Task: estimate the HSE06 result for V₃SBr₄Cl₃ [Cm].
Answer: computed monolayer band gap 2.50 eV

Task: estimate the r2SCAN result for the (001) facet of IrBa₂O₄ [I4/mmm] (top layer O, then Ba).
Answer: on-site magnetic moment μ of the outermost Ir atoms 0.35 Bohr magnetons

Task: estimate the r2SCAN result for W2C [Pnnm].
Answer: heat of formation 0.00 eV per atom
In experiments on W2C (hexagonal), the formation enthalpy is -26.4 kJ/mol, or -0.0912 eV/atom (298 K).

Q: What does r2SCAN give for the (010) facet of AlGa₂Ti₃ [Cmmm] (top layer TiGa, then TiAl)?
A: The work function Φ is 4.00 eV.

Q: What does r2SCAN give for the (001) facet of RhMnSrGe₂ [I4̄m2] (top layer Sr, then Ge)?
A: The work function Φ is 2.48 eV.

Task: estimate the r2SCAN result for O on F's site next to a vacancy of Ca in CaF2 [Fm-3m] (remark: O_F–v_Ca(-3) may not be converged; O_F–v_Ca can rearrange into a lower defect).
Answer: trap level Et − Ev (2-/3-) 5.03 eV

Q: What does r2SCAN give for the (010) facet of NbZrO₄ [C2/m] (top layer NbZrO4, then NbZrO4)?
A: The displacement of surface zirconium atoms away from the middle of the slab is 0.01 Å and the displacement of surface niobium atoms away from the middle of the slab is -0.15 Å.

Task: estimate the HSE06 result for Fe on Ga's site next to S on O's site in β-Ga2O3 [C2/m].
Answer: total spin moment for q = +2 5 Bohr magnetons, total spin moment for q = 0 5 Bohr magnetons and total spin moment for q = -1 4 Bohr magnetons

Q: What does r2SCAN with HSE06 band edges give for a lanthanum-for-strontium substitution (La_Sr) in AgSrP [P6₃/mmc] (in the growth environment that most promotes this defect)?
A: The formation energy for EF in the middle of the band gap is 1.00 eV.

Task: estimate the r2SCAN with HSE06 band edges result for a samarium-for-barium substitution (Sm_Ba) in Ba₃P₆O₆N₈ [P3̄] (lattice site 1a (0 0 0), host decomposition products as atomic reservoirs).
Answer: formation energy for EF in the middle of the band gap 1.80 eV

Q: What does r2SCAN with HSE06 band edges give for a hydrogen interstitial (Hᵢ) in Al₂CuAgO₄ [P6̄m2]?
A: The number of unpaired electrons in the +1 charge state is 0.00, the number of unpaired electrons in the 0 charge state is 1 and the number of unpaired electrons in the -1 charge state is 0.00.

Q: What does r2SCAN+rVV10 with HSE06 band edges give for interstitial Mo in HfMo2O8 [P-31c]?
A: The trap level Et − Ev (3+/2+) is 3.76 eV and the trap depth Ec − Et (3+/2+) is 0.90 eV.

Q: What does r2SCAN+rVV10 with HSE06 band edges give for a tellurium-on-aluminum antisite defect (Te_Al) in Al₂TeSe₂ [I4₁md] (in the growth environment that most promotes this defect) (remark: further charges may be stable)?
A: The formation energy for EF in the middle of the band gap is 1.59 eV.

Q: What does r2SCAN+rVV10 give for Ba3ThSe5S2 [Imm2]?
A: The heat of formation is -1.95 eV per atom.

Task: estimate the RPA+ on r2SCAN's orbitals result for interstitial iron (Feᵢ) diffusion in zinc-blende AlAs (charge state +1, unpaired electrons: 3).
Answer: barrier to long-range migration in 3D 0.58 eV

Task: estimate the HSE06 result for an iron-for-gallium substitution (Fe_Ga) in wurtzite GaN [P6₃mc].
Answer: total spin moment for q = 0 5 Bohr magnetons and total spin moment for q = -1 4 Bohr magnetons